First-principles data

Calculations on t-phase ZrO2 (space group P42/nmc) with 12.5 cation% Ti (in-plane lattice fixed to the polar phase's (111) plane at +2% biaxial strain, most stable orientation of this phase, one Zr28Ti4O64 special quasirandom structure) with r²SCAN+rVV10 (remark: the tetragonal cell is distorted, and is tetragonal only on average) yield an average first-shell bond length of Zr of 2.131 Å.